Simulation summary

Within rev-vdW-DF2, outward diffusion of B at the Al-terminated NiAl(100) surface (1.5 B atoms/nm², from its most stable site 2.15 to 4.3 Å deep to that up to 2.15 Å deep) (remark: not checked against measurements; run without spin, though it may be magnetic; a lower route may have been missed) is found to have an overall ΔE‡ (no ZPE correction) of 0.23 eV, a ZPE correction to Ea of -0.02 eV and a ν0(300 °C) of 7.3e+12 s⁻¹.

Within HSE06-D3(BJ)//r2SCAN+rVV10, the ligand transfer F* + TiCl4 → Cl* + TiFCl3, which hands Cl to a top Al atom (originally bonded to 3 O and 3 F; already with 1 Cl in place of as many F) on fluorinated α-Al2O3(0001), with 15.3 F per nm² (1.37 nm² cell) (remark: r2SCAN+rVV10 missed its lab check on barriers; a higher saddle may lie on the way; a surface atom is also pulled from its site; the product has a lower form) is found to have a max_(i<j) (Ej − Ei) along the reaction path, including desorption of 2.77 eV.

Within r2SCAN+rVV10, the etch step *NiBr + *Br → NiBr2(g) (the Ni is an adatom, and takes Br from the terrace) on Br-covered Ni(111) (4.8 Br atoms per nm² on the terrace) (0.83 nm² cell) (remark: not checked against measurements; another form of the site takes a further ligand with no barrier; the open-shell product is less sure) is found to have a max_(i<j) (Ej − Ei) along the reaction path, including desorption of 3.19 eV.

The etch step *TiF + *F → TiF2(g) (the Ti is an adatom, and takes F from the terrace) on F-covered Ti(0001) (3.4 F atoms per nm² on the terrace) (1.19 nm² cell) was studied in r2SCAN+rVV10 (remark: not checked against measurements; r2SCAN+rVV10's magnetism here may be an artefact; the open-shell product is less sure), where its max_(i<j) (Ej − Ei) along the reaction path, including desorption equals 4.30 eV.

The ligand transfer F* + HI → I* + HF, which hands I to a top Ga atom (originally bonded to 5 F) on 5-fold site on the GaF3(01-12) surface (2.01 nm² cell) was studied in r2SCAN+rVV10 (remark: this method missed its lab check on barriers; a barrierless path may exist; a lower path may exist; the product has a lower form; the saddle may be that of another motion), where its max_(i<j) (Ej − Ei) along the reaction path, including desorption equals 1.57 eV.

Within RPBE//r2SCAN+rVV10, the reaction O-H* + Ta(NtBu)(NEt2)3 → O-Ta(NtBu)(NEt2)2* + HNEt2 (first ligand exchange) on a-Ta2O5 with 4.7 OH/nm² (1.27 nm² cell) (remark: r2SCAN+rVV10 missed its lab check on barriers; no saddle was found; one patch of a glass that a learned potential made; the barrier from the intact adsorbed state is unknown) is found to have a ΔE‡_overall, largest rise from any state to a subsequent one, desorption step included of 0.00 eV.

the outward N diffusion step at the IrAl(110) surface terminated by Al and Ir (the most weakly bound atom of an adsorbed layer of 5.9 N atoms/nm² (3 per cell), with the others left on the surface, from its most stable site 2.15 to 4.3 Å deep to that up to 2.15 Å deep) was studied in RPBE on rescaled rev-vdW-DF2 geometries (remark: not checked against measurements; the layer reconstructs the surface, and other reconstructions may be lower; a whole plane shifted sideways, so it may depend on the slab's size), where its overall ΔE‡ (no ZPE correction) equals 0.89 eV.

The reaction O-H* + InEt2(hmds) → O-InEt2* + SiMe3(NHSiMe3) (first ligand exchange; hmds = bis(trimethylsilyl)amido) on hydroxylated bixbyite In2O3(111), with 3.4 bridging OH per nm² (1.78 nm² cell) was studied in RPBE//r2SCAN+rVV10 (remark: r2SCAN+rVV10 missed its lab check on barriers; the path ends above the lowest product, and the step's own rise may be far lower), where its ΔE‡_overall, largest rise from any state to a subsequent one, desorption step included equals 0.59 eV.

outward diffusion of C at the Al-terminated Al3Ti(110) surface (1.4 C atoms/nm², from its most stable site up to 2.15 Å deep to that on the surface) was studied in rev-vdW-DF2 (remark: not checked against measurements), where its overall ΔE‡ (no ZPE correction) equals 1.54 eV and its ZPE correction to Ea equals -0.04 eV.

diffusion of subsurface S toward the Pd(111) surface (1.7 S atoms/nm², from its most stable site up to 2.15 Å deep to that on the surface) was studied in r2SCAN+rVV10 on rescaled rev-vdW-DF2 geometries (remark: not checked against measurements; a host atom moved far off its site), where its overall ΔE‡ (no ZPE correction) equals 0.43 eV.

Within rev-vdW-DF2, outward diffusion of O at the Ru(10-10) surface (the most weakly bound atom of an adsorbed layer of 14.4 O atoms/nm² (10 per cell), with the others left on the surface, from its most stable site 2.15 to 4.3 Å deep to that up to 2.15 Å deep) (remark: not checked against measurements) is found to have an overall ΔE‡ (no ZPE correction) of 1.33 eV, a ZPE correction to Ea of -0.03 eV and a ν0(300 °C) of 9.1e+12 s⁻¹.

The etch step *ReF4 + *F → ReF5(g) (the Re is an adatom, and takes F from the terrace) on Re(0001) with 3.8 F per nm² on its terrace (1.05 nm² cell) was studied in rev-vdW-DF2//r2SCAN+rVV10 (remark: not checked against measurements; the open-shell product is less sure), where its max_(i<j) (Ej − Ei) along the reaction path, including desorption equals 3.62 eV.